Calculated properties

With r2SCAN, we obtain for Mn2CrO4 (C2/c) a cell length a of 8.262 Å, a lattice parameter b of 8.328 Å, a c lattice constant of 6.004 Å, a ρ_calc of 4.939 g/cm^3, a mean nearest-neighbour distance of 1.949 Å and a conventional unit-cell parameter β of 132.7 degrees.
Calculations on ordered CdS0.2Te0.8 (R3m) (ε_[11-20] = -1.6%, uniaxial) with Stillinger-Weber (force field) yield a mean atomic volume of 32 Å3/atom.